Simulation summary

[r²SCAN] tetragonal GaNi7Sb2 (I4/mmm, no. 139): Ni 3d projected DOS at the Fermi level (states/eV per Ni atom) = 0.59, Ga 4s projected DOS at the Fermi level (states/eV per Ga atom) = 0.061, Ga 4p projected DOS at the Fermi level (states/eV per Ga atom) = 0.15, Sb 5s projected DOS at the Fermi level (states/eV per Sb atom) = 0.023, Sb 5p projected DOS at the Fermi level (states/eV per Sb atom) = 0.31
[r2SCAN+rVV10] monoclinic Cl3La6NiRu2 (C2/m, no. 12): La 5d projected DOS at the Fermi level (states/eV per La atom) = 0.48, La 4f projected DOS at the Fermi level (states/eV per La atom) = 0.041, Ni 3d projected DOS at the Fermi level (states/eV per Ni atom) = 0.072, Ru 4d projected DOS at the Fermi level (states/eV per Ru atom) = 0.090, Cl 3p projected DOS at the Fermi level (states/eV per Cl atom) = 0.028
[r²SCAN] tetragonal IrLaSn3 (I4mm, no. 107): La 5d projected DOS at the Fermi level (states/eV per La atom) = 0.29, La 4f projected DOS at the Fermi level (states/eV per La atom) = 0.13, Ir 5d projected DOS at the Fermi level (states/eV per Ir atom) = 0.29, Sn 5s projected DOS at the Fermi level (states/eV per Sn atom) = 0.044, Sn 5p projected DOS at the Fermi level (states/eV per Sn atom) = 0.21
[r²SCAN] orthorhombic Al2LaPd5 (Immm, no. 71): La 5d projected DOS at the Fermi level (states/eV per La atom) = 1.00, La 4f projected DOS at the Fermi level (states/eV per La atom) = 0.079, Pd 4d projected DOS at the Fermi level (states/eV per Pd atom) = 0.18, Al 3p projected DOS at the Fermi level (states/eV per Al atom) = 0.58